Q: What does PET-OMAD-S (machine-learned potential) give for a sulfur dopant on an arsenic site (S_As) (next to 2 Cu and 2 Ge) in CuGe2As3 [Cm] (1 out of 15)?
A: The ΔE_sub is -0.40 eV.